{"compound": "CaLaS2", "system": "(110) slab, about 12 Å thick ({100} on the underlying cubic axes), with Sr for the outermost Ca", "method": "PBEsol+SOC", "WF [eV]": 1.95}
{"compound": "Hf3TiP4", "system": "(11-20) slab, about 7 Å thick, with As for the outermost P", "method": "PBEsol", "WF [eV]": 4.20}
{"compound": "Sr2Ni4GeSi(10-10)", "space_group": "P-3m1", "system": "3.5 Å film", "method": "r2SCAN", "WF [eV]": 3.59}
{"compound": "CaMg2Y3(1 1 0)", "space_group": "P4/mmm", "system": "7.9 Å film", "method": "SG4", "WF [eV]": 3.20}
{"compound": "Mg8Au3Bi2(0 1 0)", "space_group": "Cmmm", "system": "14.6 Å film", "method": "WC", "WF [eV]": 4.12}
{"compound": "Mg2Pd3Sb(10-10)", "space_group": "P-3m1", "system": "11.7 Å film", "method": "LDA", "WF [eV]": 4.32}
{"compound": "CrCo2Ge(1 1 0)", "space_group": "Fm-3m", "system": "4.0 Å film", "method": "PBEsol", "WF [eV]": 4.62}
{"compound": "HfPo(10-10)", "space_group": "P6_3/mmc", "system": "6.4 Å film", "method": "PBEsol", "remark": "doubtful: the cells may differ in a second way, such as a distortion that only some of them made, so their differences needn't come from the stated change", "WF [eV]": 3.72}